Compound  Case  Functional  Remark  Initial-state Zn 1s binding energy relative to the average for zinc in the defect-free film [eV]  Zn 1s binding energy shift in the initial-state approximation, relative to the same atom without the defect [eV]
In-Ga-Zn oxide (amorphous, 3:1:2 metal atomic ratio)  Zn atom (bonded to 5 O; to 3 O without the defect; 2.31 Å from the defect) at interstitial H (charge +1; as a hydroxyl; nearest metals Zn at 2.3 Å, Zn at 2.3 Å, In at 2.6 Å, In at 2.9 Å and In at 3.0 Å)  DFT (r2SCAN)  not checked against measurements; a learned potential made the glass; without the cell's charged background, about 0.2 eV higher per unit of positive charge; with the core hole its sign may differ  0.57  -0.16
non-crystalline InGaZnO4 formed by cooling at 270 kelvin per picosecond  Zn atom (neighbours O at 1.87, 1.98, 2.04 and 2.31 Å; nearest metal Zn at 2.77 Å; 2.53 Å from the defect) at interstitial H (charge +1; as a hydroxyl; nearest metals Ga at 2.3 Å, Zn at 2.5 Å, Zn at 2.6 Å, Ga at 2.6 Å and Zn at 2.8 Å)  DFT (r2SCAN)  not checked against measurements; a learned potential made the glass; includes a lasting rearrangement of the glass; without the cell's charged background, about 0.2 eV higher per unit of positive charge; with the core hole its sign may differ  0.53  0.43
In-Ga-Zn oxide (amorphous, 1:1:4 metal atomic ratio)  Zn atom (bonded to 4 O; 2.74 Å from the defect) at interstitial H (charge -1; as a hydroxyl; nearest metals Zn at 2.2 Å, Zn at 2.7 Å, In at 2.7 Å, Zn at 2.7 Å and Zn at 2.8 Å)  DFT (r2SCAN)  not checked against measurements; a learned potential made the glass; it may ionize in a larger cell; metals trap two of the electrons, and in HSE06 such forms are almost never as stable as charge +1; without the cell's charged background, about 0.2 eV higher per unit of positive charge; with the core hole its sign may differ  -0.10  -0.30
In-Ga-Zn oxide (amorphous, 1:3:6 metal atomic ratio)  Zn atom (neighbours O at 1.96, 2.03, 2.21 and 2.27 Å; H at 1.63 Å; nearest metal Ga at 3.06 Å; 1.63 Å from the defect) at interstitial H (charge -1; as H on metal; nearest metals Zn at 1.6 Å, Zn at 1.7 Å, Ga at 2.3 Å, Zn at 2.8 Å and In at 3.1 Å)  DFT (r2SCAN)  not checked against measurements; a learned potential made the glass; usually not the lowest form at this charge; without the cell's charged background, about 0.2 eV higher per unit of positive charge; with the core hole its sign may differ  0.21  -0.40
In-Ga-Zn oxide (amorphous, 1:1:2 metal atomic ratio)  Zn atom (bonded to 4 O and 1 H; to 4 O without the defect; 2.09 Å from the defect) at interstitial H (charge -1; as H on metal; nearest metals Ga at 1.6 Å, Zn at 2.1 Å, Zn at 3.0 Å, In at 3.2 Å and Zn at 3.3 Å)  DFT (r2SCAN)  not checked against measurements; a learned potential made the glass; usually not the lowest form at this charge; includes a lasting rearrangement of the glass; without the cell's charged background, about 0.2 eV higher per unit of positive charge; with the core hole its sign may differ  0.32  0.40
In-Ga-Zn oxide (amorphous, 4:2:3 metal atomic ratio)  Zn atom (bonded to 4 O; 3.76 Å from the defect) at interstitial H (charge +1; as a hydroxyl; nearest metals Ga at 2.4 Å, In at 2.7 Å, Ga at 2.8 Å, In at 2.8 Å and In at 2.8 Å)  DFT (r2SCAN)  not checked against measurements; a learned potential made the glass; without the cell's charged background, about 0.2 eV higher per unit of positive charge; with the core hole its sign may differ  0.23  0.04
non-crystalline Ga-Zn oxide of metal composition Ga:Zn = 1:5  Zn atom (bonded to 4 O; 3.95 Å from the defect) at interstitial H (charge -1; as a hydroxyl; nearest metals Zn at 2.2 Å, Ga at 2.3 Å, Zn at 2.5 Å, Zn at 2.6 Å and Zn at 2.7 Å)  DFT (r2SCAN)  not checked against measurements; a learned potential made the glass; metals trap two of the electrons, and in HSE06 such forms are almost never as stable as charge +1; includes a lasting rearrangement of the glass; without the cell's charged background, about 0.2 eV higher per unit of positive charge; with the core hole its sign may differ  -0.06  0.02
amorphous In-Ga-Zn oxide (In:Ga:Zn = 2:1:3)  Zn atom (bonded to 5 O; 3.72 Å from the defect) at an O vacancy holding one H (charge +1; as H on metal; the missing O was bonded to 2 In and 2 Zn; nearest metals In at 1.9 Å, Zn at 1.9 Å, In at 2.4 Å, Zn at 2.4 Å and Zn at 3.7 Å)  DFT (r2SCAN)  not checked against measurements; a learned potential made the glass; without the cell's charged background, about 0.2 eV higher per unit of positive charge; with the core hole its sign may differ  -0.13  0.03
In-Ga-Zn oxide (amorphous, 4:1:1 metal atomic ratio)  Zn atom (bonded to 4 O; to 5 O without the defect; 2.59 Å from the defect) at an O vacancy (charge +2; the missing O was bonded to 3 In and 1 Zn; nearest metals In at 2.4 Å, In at 2.6 Å, Zn at 2.6 Å, In at 2.7 Å and In at 3.3 Å)  DFT (r2SCAN)  not checked against measurements; a learned potential made the glass; without the cell's charged background, about 0.2 eV higher per unit of positive charge; with the core hole its sign may differ  0.65  0.13
non-crystalline In-Zn oxide of metal composition In:Zn = 2:1  Zn atom (bonded to 4 O; 2.76 Å from the defect) (the lower in shift of 2 such) at an O vacancy holding two H (charge +2; as one H on metal and a hydroxyl; the missing O was bonded to 2 In and 2 Zn; nearest metals In at 2.0 Å, Zn at 2.1 Å, In at 2.7 Å, Zn at 3.3 Å and Zn at 3.4 Å)  DFT (r2SCAN)  not checked against measurements; a learned potential made the glass; without the cell's charged background, about 0.2 eV higher per unit of positive charge; with the core hole its sign may differ  0.31  0.40
amorphous In-Zn oxide (In:Zn = 1:1)  Zn atom (bonded to 4 O; 3.80 Å from the defect) at an O vacancy (charge +2; the missing O was bonded to 2 In and 2 Zn; nearest metals Zn at 2.1 Å, In at 2.3 Å, In at 2.5 Å, Zn at 3.0 Å and Zn at 3.1 Å)  DFT (r2SCAN)  not checked against measurements; a learned potential made the glass; without the cell's charged background, about 0.2 eV higher per unit of positive charge; with the core hole its sign may differ  -0.35  -0.10
amorphous In-Zn oxide (In:Zn = 5:1)  Zn atom (bonded to 4 O; 2.60 Å from the defect) at an O vacancy (charge 0; the missing O was bonded to 1 In and 2 Zn; nearest metals In at 1.7 Å, Zn at 1.7 Å, Zn at 2.6 Å, In at 3.5 Å and In at 3.6 Å)  DFT (r2SCAN)  not checked against measurements; a learned potential made the glass; with the core hole its sign may differ  0.48  0.57